dimerized Si(100)-(2×1) slab with one Si–NH2 and one Si–H bond per dimer (all Si–NH2 on the same side of the row), band of the Mo-Cl stretch of Cl bonded to Mo (mixed with the wag of NH2 bonded to Si; motion of the slab's own bonds; 2 modes per cell) at the reacting site after the step N-H* + MoO2Cl2 → N-MoO2Cl* + HCl, lateral cell size 1.2 nm² by rev-vdW-DF2 (remark: the product may have lower forms) -> average length of the stretching bonds 2.287 angstrom
β-Si3N4(10-10) (NH2: 4.5 nm⁻², NH: 4.5 nm⁻²), band of the symmetric N-H stretch of NH2 bonded to Si (one mode per cell) at the reacting site after the step N-H* + Hf(NMe2)4 → N-Hf(NMe2)3* + HNMe2, lateral cell size 1.3 nm² by r2SCAN+rVV10 (remark: the product may have lower forms) -> average length of the stretching bonds 1.010 angstrom, Cartesian interatomic force constant along the bond 42.2 eV/Å²
(101)-oriented alpha-cristobalite SiO2 with 4.9 Q3 Si-OH surface sites per nm², band of the antisymmetric B-Cl stretch of Cl bonded to B (mixed with the skeletal bend at B bonded to two Cl and O; one mode per cell) at the reacting site after the step O-SiMe3* + BCl3 → O-BCl2* + SiMe3Cl (earlier: SiMe3(NMe2) binds at O-H and loses NMe2 as HNMe2), lateral cell size 1.6 nm² by r2SCAN+rVV10 (remark: the product may have lower forms) -> average length of the stretching bonds 1.757 angstrom, Cartesian interatomic force constant along the bond 15.6 eV/Å², relative weight of the specified vibration in the band 37 %
(-111) facet of monoclinic HfO2 hydroxylated to 2.3 terminal and 2.3 bridging OH sites per nm², band of the Hf-O stretch of OH bonded to two Hf (the lower in wavenumber of 2 such; one mode per cell) at the reacting site before the step O-HfCl3* + H2O → O-HfCl2(OH)* + HCl (earlier: HfCl4 binds at O-H and loses Cl as HCl), lateral cell size 1.3 nm² by r2SCAN+rVV10 -> average length of the stretching bonds 2.146 angstrom, Cartesian interatomic force constant along the bond 6.4 eV/Å²
clean (111) surface of rhodium, band of the antisymmetric Rh-N stretch of NH bonded to N and two Rh (one mode per cell) at the reacting site after the step N2H4 → NHNH2* + H* (N2H4 dissociates at a bond to H), lateral cell size 1.0 nm² by PBEsol (remark: the product may have lower forms) -> average length of the stretching bonds 2.051 angstrom
amorphous InGaZnO4 with 6.9 OH per nm², band of the O-H stretch of weakly hydrogen-bonded OH bonded to two Zn (one mode per cell) at the reacting site before the step O-H* + O-MoO2Cl* → (O)2MoO2* + HCl (earlier: MoO2Cl2 binds at O-H and loses Cl as HCl), 1.2 nm² cell by r2SCAN+rVV10 (remark: one small patch, and a learned potential made the glass) -> average length of the stretching bonds 0.965 angstrom, Cartesian interatomic force constant along the bond 48.0 eV/Å², H···Cl hydrogen bond distance 2.57 angstrom
hydroxylated α-Al2O3(0001) with a bridging OH density of 15.3 nm⁻², band of the O-H stretch of hydrogen-bonded OH bonded to two Al (one mode per cell) at the reacting site after the step O-SiMe3* + Al2Me6 → O-Al2Me5* + SiMe4 (earlier: SiMe3(NMe2) binds at O-H and loses NMe2 as HNMe2), lateral cell size 1.4 nm² by r2SCAN+rVV10 (remark: the product may have lower forms) -> average length of the stretching bonds 0.967 angstrom, Cartesian interatomic force constant along the bond 44.8 eV/Å², H···C hydrogen bond distance 1.96 angstrom
bare Ir(111), band of the Hf-Cl stretch of Cl bonded to Hf (2 modes per cell) at the reacting site after the step HfCl4 → HfCl3* + Cl*, 1.0 nm² cell by PBEsol (remark: the product may have lower forms) -> average length of the stretching bonds 2.324 angstrom
bare W(110), band of the C-C stretch of C bonded to three C and Ru (mixed with the antisymmetric deformation of CH3 bonded to C; one mode per cell) at the reacting site after the step Ru(dmbd)(CO)3 → Ru(dmbd)(CO)2* + CO* (dmbd = 2,3-dimethylbutadiene), 1.1 nm² cell by rev-vdW-DF2 (remark: the product may have lower forms) -> average length of the stretching bonds 1.440 angstrom
clean (110) surface of molybdenum, band of the C-C stretch of CH bonded to two C and two Mo (mixed with the bend of CH bonded to two C and three Mo; bend of CH bonded to two C and two Mo; one mode per cell) at the reacting site after the step Pt(MeCp)Me3 → Pt(MeCp)Me2* + Me*, lateral cell size 1.1 nm² by rev-vdW-DF2 (remark: other bonds also changed, which the equation doesn't show; the product may have lower forms) -> average length of the stretching bonds 1.530 angstrom